With HSE06 on r2SCAN geometries, we obtain for an O atom (bonded to 2 In and 1 Zn; to 3 In without the defect; 2.48 Å from the defect) at interstitial H (charge -1; as a hydroxyl; nearest metals Ga at 2.4 Å, In at 2.5 Å, Zn at 2.7 Å, In at 2.9 Å and In at 3.0 Å) in low-density amorphous InGaZnO4 (4.75 g/cm³) (remark: such values missed their lab check; a learned potential made the glass; metals trap two of the electrons, and in HSE06 such forms are almost never as stable as charge +1) a quadrupole coupling C_Q of ¹⁷O of 5.11 MHz.